DFT results

Crystal; Symmetry; Case; Theory; Remark; Result
the aqueous cleavage of the Si-O bond of Si(OCH3)2(CH2OC(O)(CH2CH2CH3))-OCH3 by OH⁻; -; 3 further explicit waters, etchant at 1 mol/L, associative path; ωB97M-V/SMD//B3LYP-D4; "this method missed its lab check; the change with temperature is unreliable"; "activation free energy at 80 °C (largest rise from the reactants or any earlier minimum) 71.3 kJ mol⁻¹; log10 of the reaction rate per bond in 1/s from the Eyring equation at 80 °C with 1 M etchant 2.3"
bare Ru(0001); -; "surface Ru atom (bonded to H and 9 Ru, and to Si of the adsorbate; 0.1 Å above the adsorbate-free surface's top heavy atom) beside reacted SiHCl3 (split into Cl2Si (on Ru), H (on Ru) and Cl (on Ru)), coverage 0.99 per nm²"; RPBE ΔSCF on r2SCAN+rVV10 geometries; "its lab check passed, but had no case like this; other products may be lower"; "binding energy E_b of the ruthenium 3d5/2 level with respect to the Fermi energy after calibration to one experimental line 279.66 eV; Ru 3d5/2 core-level shift with respect to the substrate line -0.34 eV"
α-Al2O3; No. 167; Ru in an interstitial position (Ru_{i}), total magnetic moment 2 μB for q = +4 and 1 μB for q = +3; HISS; "the same atoms are lower as another defect; it has rearranged away from the named sites; an unsure charge correction; such values missed their lab check"; free-to-bound emission linewidth at 0 K (electron capture in charge state +4) 0.74 eV
one Ag atom filling a single Ir vacancy 4.4 Å beneath the Al/Ir-terminated (110) facet of IrAl; -; -; BEEF-vdW on rescaled rev-vdW-DF2 geometries; the same calculation in rev-vdW-DF2 missed its lab check on pure metals; substitutional energy of Ag at the Ir site (μ_Ag and μ_Ir from the pure solids) 2.36 eV
MoSi2 (molybdenum silicide); No. 139; C11b crystal, stretched equibiaxially in the (110) plane, thickness unconstrained; DFT-PBEsol; "not checked against measurements; in r2SCAN an instability sets in before the peak"; "theoretical strength σ_th under biaxial loading (first maximum of true stress vs. strain) 34.5 GPa; nominal equibiaxial strain at the stress maximum 14 %"
Li2AuGe (lithium gold germanide); No. 216; -; r2SCAN + Boltzmann transport with electron-phonon scattering; this method missed its lab check on Hall coefficients for a constant mean free path; "weak-field ordinary Hall coefficient at 295 K 1.88 ×10⁻¹⁰ m³/C; phonon-limited Hall mobility μ_H at 295 K 15 cm²/Vs"
Mo-for-Ti substitution in amorphous Ti47N33O20; -; mean of the per-site values; RPBE on r2SCAN geometries; "not checked against measurements; a learned potential made the glass"; formation energy of the substitutional atom, bulk Mo and Ti references 2.30 eV
gas-phase reaction AlMe3(PMe3) → AlMe3 + PMe3; -; -; CCSD(T)//PBE0-D3(BJ); -; BDE at 298 K 86.4 kJ mol⁻¹
zinc-blende ZnSe; F-43m; interstitial As; hybrid DFT (HSE06); the guest may have taken a host atom's site; As–Se nearest-neighbour bond length for charge +3 2.45 angstrom
gaseous Mo(C10H16Si)(CO)3 (C10H16Si has SMILES Cc1ccc([Si](C)(C)C)cc1); -; from the crystal with space group P21/c, 4 formula units per primitive cell, hypothetical packing copied from the Cr analogue; rev-vdW-DF2; -; "electric dipole moment 6.48 D; mean distance between bonded molybdenum and carbon atoms 2.232 angstrom"
a-In–Ga–Zn–O with cation ratio In:Ga:Zn = 2:1:1; -; "O atom (bonded to 1 In, 1 Ga and 1 Zn; 2.75 Å from the defect) at interstitial H (charge -1; as H on metal; nearest metals In at 1.8 Å, Ga at 2.6 Å, Zn at 2.7 Å, Zn at 2.7 Å and In at 2.7 Å)"; DFT (r2SCAN); "not checked against measurements; a learned potential made the glass; usually not the lowest form at this charge; includes a lasting rearrangement of the glass; without the cell's charged background, about 0.2 eV higher per unit of positive charge; with the core hole its sign may differ"; "O 1s binding energy shift without final-state effects, relative to the O average in the defect-free film 0.00 eV; O 1s binding energy shift without final-state effects, relative to the same atom in the absence of the defect -0.12 eV"
a-InGaZnO4 (cooling rate 270 K/ps); -; "O atom (bonded to 2 In, 1 Ga and 1 Zn; 3.70 Å from the defect) at interstitial H (charge -1; as H on metal; nearest metals Ga at 1.6 Å, Zn at 2.3 Å, Zn at 2.5 Å, In at 3.1 Å and Ga at 3.1 Å)"; DFT (r2SCAN); "such values missed their lab check; a learned potential made the glass; usually not the lowest form at this charge"; "¹⁷O C_Q 1.66 MHz; EFG tensor asymmetry 0.72"
Al3Y; P63/mmc; 0.2 at.% excess Y; r2SCAN + transition-state theory with r2SCAN vibrations; "this method missed its lab check on diffusion in compounds; a lower path may exist"; "local Arrhenius slope −k_B ∂ln D/∂(1/T) at 300 °C for net-transport, non-tracer D of Al within the basal plane 2.55 eV; base-10 logarithm of the in-plane (basal) diffusion coefficient of Al for net transport rather than tracer motion, in cm²/s, at 100 °C -37.1; base-10 logarithm of the in-plane (basal) diffusion coefficient of Al for net transport rather than tracer motion, in cm²/s, at 300 °C -25.0; base-10 logarithm of the in-plane (basal) diffusion coefficient of Al for net transport rather than tracer motion, in cm²/s, at 400 °C -21.7; D_0 of Al for net transport (not tracer), ⟂ c 0.002 cm²/s; V_a of basal-plane D_Al (net-transport diffusivity, not tracer) 0.49 atomic volumes"
low-cristobalite SiO2(101) carrying 4.9 Si-H moieties per nm²; -; reaction Si-H* + MoOCl4 → Si-Cl* + MoHOCl3, cell footprint 1.63 nm², gas pressure set to 10 Pa; transition-state theory on ωB97M-V//r2SCAN+rVV10; r2SCAN+rVV10 missed its lab check on sticking probabilities; "activation energy of the reaction from the adsorbed state, from the local Arrhenius slope at 250 °C 1.14 eV; log10(k/s⁻¹) from the adsorbed state at 250 °C 1.2; log10 of the backward rate constant (s⁻¹) at 250 °C -3.9; log10 of the reactive sticking coefficient at 250 °C -11.4"
amorphous In-Zn mixed oxide with a molar In-to-Zn ratio of 1:2; -; "Zn atom (bonded to 4 O; 2.47 Å from the defect) at interstitial H (charge +1; as a hydroxyl; nearest metals Zn at 2.5 Å, In at 2.5 Å, In at 2.7 Å, In at 2.7 Å and In at 2.8 Å)"; DFT (r2SCAN); "such values missed their lab check; a learned potential made the glass"; "⁶⁷Zn quadrupole coupling constant (C_Q) -24.6 MHz; EFG tensor asymmetry 0.47"
silicon solute at the Σ11[1-10](113) symmetrical tilt grain boundary in face-centered cubic iridium; -; substitutional at the most compressed Ir site, one solute per 0.86 nm²; DFT (r2SCAN); this method missed its lab check; segregation energy ΔE_seg from a bulk Ir substitutional site (negative if bound) -0.03 eV